monoclinic Ge₄Sn₂S₄TeSe in Cm | PET-OMAD-S (machine-learned potential) | cell volume per atom: 22.5 Å³ per atom
HfW in P21/m | r²SCAN | mean Hf-site bond distance (CN = 14): 3.087 angstrom